Computed values

With rev-vdW-DF2, we obtain for filled skutterudite PrFe4P12 an elastic constant C33 of 331 GPa, an elastic constant C44 of 115 GPa and an elastic constant C66 of 115 GPa.